First-principles data

r2SCAN meta-GGA gives Pd interstitial in a-Ti37Al27C36 (relaxation started from the biggest holes in the network, averaged over sites) (remark: this method missed its lab check; a learned potential made the glass; single hops understate the barrier to diffusion) an energy barrier of the most facile single hop of 0.73 eV and a solution energy at the transition state of the lowest-barrier hop (bulk Pd reference) of -0.23 eV. PBEsol on r2SCAN geometries predicts that Rh interstitial in a-Ta2N (relaxation started from the biggest holes in the network, averaged over sites) (remark: the same calculation in r2SCAN missed its lab check; a learned potential made the glass; other atoms move most in some hops; single hops understate the barrier to diffusion) has an energy barrier of the most facile single hop of 1.71 eV and a solution energy at the transition state of the lowest-barrier hop (bulk Rh reference) of 0.90 eV. RPBE on r2SCAN geometries gives Rh interstitial in a-MoN (relaxation started from the biggest holes in the network, averaged over sites) (remark: the same calculation in r2SCAN missed its lab check; a learned potential made the glass; the glass settled further at some sites; some hops end in hardly any well; single hops understate the barrier to diffusion) an energy barrier of the most facile single hop of 1.03 eV and a solution energy at the transition state of the lowest-barrier hop (bulk Rh reference) of 1.96 eV. PBEsol on r2SCAN geometries gives Ru interstitial in a-Ti38B25N37 (relaxation started from the biggest holes in the network, averaged over sites) (remark: the same calculation in r2SCAN missed its lab check; a learned potential made the glass; single hops understate the barrier to diffusion) an energy barrier of the most facile single hop of 1.62 eV and a solution energy at the transition state of the lowest-barrier hop (bulk Ru reference) of 1.95 eV.